Calculated properties

KAsF6 (001) surface (No. 12), 12.6 Å film / hybrid DFT (HSE06) / E_vac − E_VBM: 11.30 eV
SeS (No. 19) / vdW-DF2 / theoretical maximum gap around the Fermi energy: 1.230 eV / theoretical energy separation between the highest filled and lowest empty states: 1.230 eV
Nb2MoZn (110) surface (No. 123), 11.5 Å film / PET-OMat-S (machine-learned potential) / surface energy γ: 2.04 J m-2
AgCN4H4 (No. 2), platinum incorporated on the silver sublattice (PtAg), 1 in 4 / DD-r²SCANH / theoretical energy separation between the highest filled and lowest empty states: 3.027 eV / net spin magnetisation per cell: 1 μ_B / maximum site-projected spin moment: 0.486 μ_B
NaLiZnSe2 (001) surface (No. 12), 7.9 Å film / hybrid DFT (HSE06) / electron affinity χ: 2.32 eV
Cs2SnHg2Te4 (010) surface (No. 12), 9.4 Å film / sX-LDA / theoretical E_g (direct): 1.121 eV
Ti5As3 (No. 193), neutral arsenic vacancy (VAs), 32-atom cell / HISS / DOS within ~0.4 eV of E_F: 0.510 states/eV per atom
zincblende HgS, phosphorus incorporated on the sulfur sublattice (PS), 1 in 16 / SevenNet-0 (machine-learned potential) / ΔE_sub: 0.84 eV
TiTaSb (No. 139), neutral tantalum on the titanium site (TaTi), 30-atom cell / hybrid DFT (HSE06) / DOS within ~0.4 eV of E_F: 0.443 states/eV per atom
Sn2Si5Ge7 (P1), neutral Ge-on-Si antisite (site 1 of 5), 28-atom cell, from the pure elements / DFT (r2SCAN) / defect formation energy: -0.04 eV
Mg4La2PdAu (No. 38), copper incorporated on the gold sublattice (CuAu), 1 in 4 / r²SCAN+rVV10 / DOS within ~0.4 eV of E_F: 0.564 states/eV per atom
Ta2Mo (No. 123) / HISS / V/N: 17.0 Å³/atom